DFT results

Within r2SCAN+U, Eu3FeO6 (space group Cmc21, no. 36) is found to have an average volume per atom of 14 Å³ per atom.
Within DFT (r2SCAN), VFe3 (space group Fm-3m) is found to have a calculated electronic band gap of 0.0 eV.
Within DFT (r2SCAN), Ba2CaZn3 (space group Cmmm, no. 65) is found to have a real permittivity ε′ at 633 nm of -6.0 and an ε″(633 nm) of 11.
F6LiTl3 (space group Fm-3m, no. 225) was studied in DFT (r2SCAN), where its E_form equals -2.2 eV/atom.
Y2MgNi4Ge3 (space group P-4m2) was studied in DFT (r2SCAN), where its Ni–Ge nearest-neighbor distance equals 2.30 Å, its Mg–Ni nearest-neighbor distance equals 2.46 Å and its Y–Ge nearest-neighbor distance equals 3.07 Å.
Within r2SCAN+U, CrNaO5V (space group C2/c, no. 15) is found to have an antiferromagnetic-to-paramagnetic transition temperature of 81 K, a molecular-field ordering temperature of 745 K and a Weiss temperature of 714 K.
Within DFT (r2SCAN), Cu4Mn6O15S4Sr8 (space group C2/m, no. 12) is found to have a N(E_F) of 0.058 per eV per atom.
Within r2SCAN + SOC, C24H38Si2 (space group P-1, no. 2) is found to have a spin splitting of the valence band of 0.00 meV, a linear spin-splitting coefficient for holes of 0.00 eV Å, a SOC-induced conduction-band spin splitting of 0.00 meV and a spin-splitting strength α in the conduction band of 0.00 eV Å.